DFT results

baddeleyite-type HfO2, C_O-Li_i complex by HSE06 => binding energy (Fermi energy at mid-gap, positive = bound) 0.42 eV, binding energy (neutral pair from neutral constituents, positive = bound) 3.26 eV